bare W(110), methoxo(methyl)bis(methylcyclopentadienyl)hafnium adsorbed on a full inhibitor layer of trimethoxy(propyl)silane (bound by Si(nPr)(OMe)3 → SiC5H13O2* + CH2O* + ½ H2; 2.0 per nm²), 1.48 nm² cell, gas at 10 Pa by transition-state theory on r2SCAN+rVV10 (remark: not checked against measurements; with estimated vibrations) => base-10 logarithm of the equilibrium fractional coverage of the intact adsorbate at 250 °C, without reactions -5.0
bare Cu(111), dichlorobis(cyclopentadienyl)hafnium adsorbed on a full inhibitor layer of butanethiol (bound by BuSH → C4H9S* + ½ H2; 6.1 per nm²), less one molecule per cell,, 1.48 nm² cell, gas at 10 Pa by transition-state theory on optB88-vdW//r2SCAN+rVV10 (remark: not checked against measurements; with estimated vibrations) => base-10 logarithm of the equilibrium fractional coverage of the intact adsorbate at 250 °C, without reactions -6.6
a-SiO2 (4.1 OH/nm²), methoxo(methyl)bis(methylcyclopentadienyl)hafnium adsorbed on a full inhibitor layer of trimethoxy(propyl)silane (bound by Si(nPr)(OMe)3 + H* → SiC5H13O2* + CH4O; 2.8 per nm²), 1.45 nm² cell, gas at 10 Pa by transition-state theory on r2SCAN+rVV10 (remark: not checked against measurements; one patch of a glass that a learned potential made; the slab has a lower form; with estimated vibrations) => base-10 logarithm of the equilibrium fractional coverage of the intact adsorbate at 250 °C, without reactions -9.1
clean (10-10) facet of Ru, (dimethylamino)trimethylsilane adsorbed, 0.92 nm² cell, gas at 10 Pa by transition-state theory on optB88-vdW//r2SCAN+rVV10 (remark: not checked against measurements; its electronic state is in doubt; r2SCAN+rVV10's magnetism here may be an artefact) => base-10 logarithm of the equilibrium fractional coverage of the intact adsorbate at 250 °C, without reactions -0.1
a-Al2O3 (7.2 OH/nm²), MoO2Cl2 adsorbed on a full inhibitor layer of CF3C2H4SH (bound by CF3C2H4SH + OH* → C3H4SF3* + H2O; 2.7 per nm²), less one molecule per cell,, 1.11 nm² cell, gas at 10 Pa by transition-state theory on rev-vdW-DF2//r2SCAN+rVV10 (remark: not checked against measurements; one patch of a glass that a learned potential made; the slab has a lower form; with estimated vibrations) => base-10 logarithm of the equilibrium fractional coverage of the intact adsorbate at 400 °C, without reactions -5.5
clean (111) facet of Pt, HfCl4 adsorbed on a full inhibitor layer of bis(dimethylamino)dimethylsilane (bound by SiMe2(NMe2)2 → SiC6H17N2* + ½ H2; 1.2 per nm²), 1.67 nm² cell, gas at 10 Pa by transition-state theory on r2SCAN+rVV10 (remark: not checked against measurements; with estimated vibrations) => base-10 logarithm of the equilibrium fractional coverage of the intact adsorbate at 250 °C, without reactions 0.0
hydroxylated ZrO2(-111) in the monoclinic phase, with 4.5 bridging OH/nm², MoO2Cl2 adsorbed on a full inhibitor layer of bis(dimethylamino)dimethylsilane (bound by SiMe2(NMe2)2 + H* → SiC4H12N* + C2H7N; 2.3 per nm²), less one molecule per cell,, 1.33 nm² cell, gas at 10 Pa by transition-state theory on optB88-vdW//r2SCAN+rVV10 (remark: not checked against measurements; with estimated vibrations) => base-10 logarithm of the equilibrium fractional coverage of the intact adsorbate at 400 °C, without reactions 0.0
a-HfO2 (6.7 OH/nm²), thiophene adsorbed, 1.19 nm² cell, gas at 10 Pa by transition-state theory on HSE06-D3(BJ)//r2SCAN+rVV10 (remark: not checked against measurements; one patch of a glass that a learned potential made) => base-10 logarithm of the equilibrium fractional coverage of the intact adsorbate at 250 °C, without reactions -3.2
bare TiN(100), bis(ethylbenzene)molybdenum adsorbed on a full inhibitor layer of bis(dimethylamino)dimethylsilane (bound by SiMe2(NMe2)2 → SiC4H12N* + C2H6N*; 1.1 per nm²), less one molecule per cell,, 1.78 nm² cell, gas at 10 Pa by transition-state theory on optB88-vdW//r2SCAN+rVV10 (remark: not checked against measurements; a structure isn't fully relaxed; with estimated vibrations) => base-10 logarithm of the equilibrium fractional coverage of the intact adsorbate at 250 °C, without reactions -4.7
amorphous Si3N4 with 4.3 NH2 and 4.3 NH per nm², Mo(CO)6 adsorbed on a full inhibitor layer of CF3COOH (bound by CF3COOH + NH2* → C2O2F3* + NH3; 3.4 per nm²), 1.16 nm² cell, gas at 10 Pa by transition-state theory on rev-vdW-DF2//r2SCAN+rVV10 (remark: not checked against measurements; one patch of a glass that a learned potential made; the slab has a lower form; with estimated vibrations) => base-10 logarithm of the equilibrium fractional coverage of the intact adsorbate at 250 °C, without reactions -9.5
clean (110) facet of Mo, MoCl5 adsorbed on a full inhibitor layer of acetic acid (bound by AcOH → C2H3O* + O* + ½ H2; 3.9 per nm²), less one molecule per cell,, 1.54 nm² cell, gas at 10 Pa by transition-state theory on rev-vdW-DF2//r2SCAN+rVV10 (remark: not checked against measurements; with estimated vibrations) => base-10 logarithm of the equilibrium fractional coverage of the intact adsorbate at 400 °C, without reactions 0.0